Simulation summary

Task: estimate the r²SCAN result for B20 PtAl in P213.
Answer: mean atoms-in-molecules (AIM) charge on Pt -2.17 e and mean atoms-in-molecules (AIM) charge on Al 2.17 e

Q: What does r²SCAN give for BaPt3GeSi in Cmcm?
A: The mean atoms-in-molecules (AIM) charge on Ba is 1.41 e, the mean atoms-in-molecules (AIM) charge on Pt is -1.15 e, the mean atoms-in-molecules (AIM) charge on Ge is 0.49 e and the mean atoms-in-molecules (AIM) charge on Si is 1.56 e.

Q: What does r2SCAN+rVV10 give for monoclinic C<sub>14</sub>H<sub>4</sub>N<sub>2</sub>O<sub>8</sub>Pb<sub>2</sub> in C2/c?
A: The mean atoms-in-molecules (AIM) charge on Pb is 1.48 e, the mean atoms-in-molecules (AIM) charge on C is 0.66 e, the mean atoms-in-molecules (AIM) charge on O is -1.26 e, the mean atoms-in-molecules (AIM) charge on N is -1.33 e and the mean atoms-in-molecules (AIM) charge on H is 0.14 e.

Q: What does r²SCAN give for monoclinic Ta<sub>2</sub>Ga<sub>2</sub>Al in C2/c?
A: The mean atoms-in-molecules (AIM) charge on Ta is 0.61 e, the mean atoms-in-molecules (AIM) charge on Ga is -1.09 e and the mean atoms-in-molecules (AIM) charge on Al is 0.95 e.

Task: estimate the r2SCAN+rVV10 result for orthorhombic Cs<sub>2</sub>Zn<sub>3</sub>SnAs<sub>4</sub> in C222.
Answer: mean atoms-in-molecules (AIM) charge on Cs 0.76 e, mean atoms-in-molecules (AIM) charge on Zn 0.54 e, mean atoms-in-molecules (AIM) charge on Sn 0.75 e and mean atoms-in-molecules (AIM) charge on As -0.97 e

Task: estimate the r2SCAN+rVV10 result for trigonal CsAgB<sub>2</sub>Cl<sub>8</sub> in P-3.
Answer: mean atoms-in-molecules (AIM) charge on Cs 0.88 e, mean atoms-in-molecules (AIM) charge on Ag 0.66 e, mean atoms-in-molecules (AIM) charge on B 2.03 e and mean atoms-in-molecules (AIM) charge on Cl -0.70 e

Q: What does r²SCAN give for rhombohedral PdPtAuB in R3m?
A: The mean atoms-in-molecules (AIM) charge on Pd is 0.05 e, the mean atoms-in-molecules (AIM) charge on Pt is -0.33 e, the mean atoms-in-molecules (AIM) charge on Au is -0.15 e and the mean atoms-in-molecules (AIM) charge on B is 0.43 e.

Q: What does r²SCAN give for tetragonal La<sub>2</sub>Rh<sub>4</sub>CuGa<sub>3</sub> in P-4m2?
A: The mean atoms-in-molecules (AIM) charge on La is 1.62 e, the mean atoms-in-molecules (AIM) charge on Rh is -0.94 e, the mean atoms-in-molecules (AIM) charge on Cu is -0.08 e and the mean atoms-in-molecules (AIM) charge on Ga is 0.20 e.

Q: What does r²SCAN give for monoclinic Ti<sub>4</sub>Ta<sub>2</sub>In in C2/m?
A: The mean atoms-in-molecules (AIM) charge on Ti is 0.69 e, the mean atoms-in-molecules (AIM) charge on Ta is -0.77 e and the mean atoms-in-molecules (AIM) charge on In is -1.21 e.

Task: estimate the r²SCAN result for Nb3V2B6 in Cmmm.
Answer: mean atoms-in-molecules (AIM) charge on Nb 1.22 e, mean atoms-in-molecules (AIM) charge on V 1.05 e and mean atoms-in-molecules (AIM) charge on B -0.96 e

Task: estimate the r²SCAN result for rhombohedral CaPt<sub>6</sub>Al<sub>12</sub> in R-3m.
Answer: mean atoms-in-molecules (AIM) charge on Ca 1.37 e, mean atoms-in-molecules (AIM) charge on Pt -3.65 e and mean atoms-in-molecules (AIM) charge on Al 1.71 e

Q: What does r²SCAN give for orthorhombic CeBeH<sub>5</sub> in Imm2?
A: The mean atoms-in-molecules (AIM) charge on Ce is 1.83 e, the mean atoms-in-molecules (AIM) charge on Be is 1.64 e and the mean atoms-in-molecules (AIM) charge on H is -0.69 e.